At the DFT (PBEsol) level, NbRh [P4/mmm, #123] shows an elastic constant C<sub>13</sub> of 183.4 GPa, an elastic constant C<sub>33</sub> of 409.3 GPa, an elastic constant C<sub>44</sub> of 119.8 GPa, a Poisson's ratio (Voigt–Reuss–Hill average) of 0.339, a polycrystalline P-wave velocity of 5.852 km/s and an isotropic aggregate V<sub>S</sub> of 2.889 km/s.
According to GFN1-xTB (tight binding), Al<sub>6</sub>P<sub>5</sub>As [P3m1, #156] has a lowest optical phonon frequency at Γ (imaginary shown as negative) of 47.59 cm-1.
At the RPBE level, Hf<sub>3</sub>Co<sub>3</sub>Ge<sub>2</sub>Si [P-6, #174] (remark: doubtful) shows a cell volume per atom of 15.4 Å^3/atom.
At the rev-vdW-DF2 level, AlB2N3 [Cm] (+1.2% biaxial strain in the (001) plane) shows a cell length a of 4.695 Å, a unit cell dimension b of 8.036 Å, a lattice parameter c of 3.193 Å, a calculated density of 2.760 g/cm^3, a mean nearest-neighbour distance of 1.533 Å and a shortest Al–X distance (X in the first shell) of 1.850 Å.
According to DFT (PBE), YFe<sub>4</sub>B<sub>4</sub> [P4<sub>2</sub>/n, #86] has a cell length a of 6.943 Å and a lattice parameter c of 3.816 Å.
According to GW (G₀W₀@PBEsol), half-Heusler HfNiSn (uniaxial ε_[111] = -4.5%, ε<sub>⊥</sub> = 0) has a calculated minimum vertical band gap of 1.583 eV.
According to DFT (PBE), ZnNiSb2 [P-3m1] (on the lattice of AuNiSb2) has a density of states N(E) averaged over approximately E<sub>F</sub> ± 0.2 eV of 0.428 states/eV per atom and a ⟨v<sub>F</sub>⟩ of 6.023 10⁵ m/s.
According to DFT (PBE), CuPt<sub>7</sub> [Fm-3m, #225] (uniaxial ε_[110] = +1%, ε<sub>⊥</sub> = 0) has a density of states N(E) averaged over approximately E<sub>F</sub> ± 0.2 eV of 1.191 states/eV per atom.